Computed values

dicalcium ruthenate (space group I4/mmm, #139) was studied in r2SCAN, where its energy of formation equals -2.34 eV/atom. Within SevenNet-0 (machine-learned potential), Pt$_{5}$Gd$_{2}$Si$_{2}$ (space group P4/mmm, #123) is found to have an energy of formation of -1.06 eV/atom. SnCoIrMn (space group F$\bar{4}$3m, #216) was studied in MACE-MPA-0 (machine-learned potential), where its energy of formation equals -0.15 eV/atom. Within r2SCAN+rVV10, PtCoLaSi$_{2}$ (space group P4/nmm, #129) is found to have an energy of formation of -0.91 eV/atom. Within PBEsol, ZrAl$_{2}$BaO$_{6}$ (space group P2$_{1}$/c, #14) is found to have an energy of formation of -3.12 eV/atom. Within r2SCAN, SnAlMn (space group P4/nmm, #129) (remark: doubtful: it includes the strain energy of another functional's geometry) is found to have an energy of formation of -0.06 eV/atom. Al$_{2}$La$_{2}$SrGe$_{4}$ (space group P$\bar{1}$, #2) (P$\bar{1}$ atomic arrangement) was studied in PBEsol, where its energy of formation equals -0.63 eV/atom. AgLaSeSO$_{8}$ (space group P3m1, #156) was studied in WC (remark: doubtful: it includes the strain energy of another functional's geometry), where its energy of formation equals -1.31 eV/atom. Within r2SCAN+rVV10, Sn$_{3}$Pt$_{2}$ (space group P6$_{3}$/mmc, #194) (remark: doubtful: it includes the strain energy of another functional's geometry) is found to have an energy of formation of -0.56 eV/atom. C$_{4}$N$_{5}$Te$_{3}$ (space group P$\bar{1}$, #2) was studied in r2SCAN+D3(BJ), where its energy of formation equals 0.54 eV/atom. NiPt$_{2}$Fe$_{4}$Mn (space group P2/m, #10) (P2/m atomic arrangement) was studied in r2SCAN, where its energy of formation equals -0.22 eV/atom. ZnSn$_{2}$MgTe$_{4}$ (space group P2/m, #10) was studied in OFR2 (remark: doubtful: it includes the strain energy of another functional's geometry), where its energy of formation equals -0.38 eV/atom. Hf3Rh5 (space group Pbam) was studied in r2SCAN+rVV10 (remark: doubtful: it includes the strain energy of another functional's geometry), where its energy of formation equals -0.96 eV/atom. VInCd$_{2}$As$_{4}$ (space group I$\bar{4}$, #82) was studied in r2SCAN, where its energy of formation equals -0.16 eV/atom. Ga$_{2}$Ba$_{3}$Ge$_{2}$ (space group Immm, #71) was studied in MACE-MPA-0 (machine-learned potential), where its energy of formation equals -0.57 eV/atom. Zr7Te (space group Fm-3m) was studied in r2SCAN, where its energy of formation equals -0.19 eV/atom. Within r2SCAN+D4, MgCsP (space group P4/nmm, #129) is found to have an energy of formation of -0.78 eV/atom. Mo$_{2}$SSe$_{3}$ (space group P3m1, #156) was studied in r2SCAN (remark: doubtful: it includes the strain energy of another functional's geometry), where its energy of formation equals -0.81 eV/atom. Ge9C7 (space group P3m1) was studied in HSE06 (remark: doubtful: it includes the strain energy of another functional's geometry), where its energy of formation equals 0.81 eV/atom. Within r2SCAN+rVV10, MnBr$_{2}$Cl (space group Ama2, #40) is found to have an energy of formation of -1.20 eV/atom. NaCdPbSb (space group F-43m) was studied in HSE06 (remark: doubtful: it includes the strain energy of another functional's geometry), where its energy of formation equals -0.08 eV/atom. Within WC, CoKCs$_{2}$C$_{6}$N$_{6}$ (space group Fm$\bar{3}$m, #225) (remark: doubtful: it includes the strain energy of another functional's geometry) is found to have an energy of formation of -0.14 eV/atom. Within r2SCAN, Hg$_{2}$PbMg$_{2}$Te$_{5}$ (space group R3m, #160) is found to have an energy of formation of -0.54 eV/atom. Within SG4, Si5C (space group Fmmm) (remark: doubtful: it includes the strain energy of another functional's geometry) is found to have an energy of formation of 0.47 eV/atom. NaReF6 (space group Fm-3m) was studied in SCAN+rVV10, where its energy of formation equals -2.47 eV/atom. SnNb$_{2}$ (space group P6$_{3}$/mmc, #194) was studied in AM05 (remark: doubtful: it includes the strain energy of another functional's geometry), where its energy of formation equals -0.08 eV/atom. Within MS1, Sn$_{2}$GeSe$_{3}$ (space group C2/m, #12) (C2/m atomic arrangement) (remark: doubtful: it includes the strain energy of another functional's geometry) is found to have an energy of formation of -0.27 eV/atom. NaMnSb2 (space group P4/nmm) was studied in r2SCAN, where its energy of formation equals -0.28 eV/atom. Within PBEsol, CrAgTe$_{2}$ (space group Cm, #8) (remark: not the ground state) is found to have an energy of formation of -0.05 eV/atom. Within HSE06+D3(BJ), Zr3S2Te2Se2 (space group P1) (P1 order with 40% unlike pairs) (remark: doubtful: it includes the strain energy of another functional's geometry) is found to have an energy of formation of -1.44 eV/atom. Ni$_{4}$ZrHf$_{2}$P$_{4}$ (space group I$\bar{4}$2m, #121) was studied in r2SCAN, where its energy of formation equals -0.95 eV/atom. Within HSE06, Al$_{5}$Co$_{3}$PtIr (space group P4mm, #99) (remark: doubtful: it includes the strain energy of another functional's geometry) is found to have an energy of formation of -0.73 eV/atom.